Simulation summary

Calculations on S_Sn^0 (site 1 of 3) in Pb2Sn3HgS6 [P1] (36-atom host supercell, chemical potentials taken from the elemental phases) with DFT-r2SCAN (remark: doubtful: it includes the strain energy of another functional's geometry) yield a defect formation enthalpy ΔHf of 0.7 eV. Calculations on V_Ag^0 in Ca2AgAl7 [P4mm] (40-atom host supercell, chemical potentials taken from the elemental phases) with DFT-r2SCAN yield a defect formation enthalpy ΔHf of 1.4 eV. Calculations on V_Sc^0 (site 1 of 4) in Sc4Al3N7 [Cm] (42-atom host supercell, chemical potentials taken from the elemental phases) with DFT-PBEsol (remark: doubtful) yield a defect formation enthalpy ΔHf of 8.9 eV. Calculations on V_Au^0 (next to 4 O) in AuO [C2/c] (in the oxygen-rich limit, using a cell of 32 atoms) with MACE-MPA-0 (machine-learned potential) yield a defect formation enthalpy ΔHf of 1.2 eV.